HSE06+D3 predicts that a sheet of ScClI2 (C2/m) (2 layers) has an ionization energy of 7.04 eV. DFT-r2SCAN predicts that a neutral Ag vacancy (site 4 of 6) in Ag15In4Sb (P4/mmm) (40-atom cell) has a density of states within about 0.4 eV of the Fermi level of 0.298 states/eV per atom. DFT-r2SCAN gives Na2AgI2Cl (Immm, #71) a calculated band gap of 2.64 eV. WC gives a neutral C vacancy in Si4C (C2/m) (30-atom cell) a density of states within about 0.4 eV of the Fermi level of 0.182 states/eV per atom. SevenNet-0 (machine-learned potential) gives a neutral Rh interstitial (Rh_{i}) in Mg3Ir2RhSn3 intermetallic (P-62m, #189) (relative to the pure elements, supercell of 27 atoms) a formation energy of 1.33 eV. PET-OMat-S (machine-learned potential) gives MgAs2P2 (P2_1/c, #14) a volume of 22.0 Å³/atom. rVV10 predicts that a neutral Ag vacancy defect (Vac_{Ag}) in RuAg2Zn5 intermetallic (Fmmm, #69) (simulation box of 32 atoms) has a density of states within about 0.4 eV of the Fermi level of 0.355 states/eV per atom. HISS predicts that the (10-10) surface of Cu5In intermetallic (P-62m, #189) (11.9 Å thick) (remark: doubtful) has a density of states within about 0.2 eV of the Fermi level of 0.299 states/eV per atom.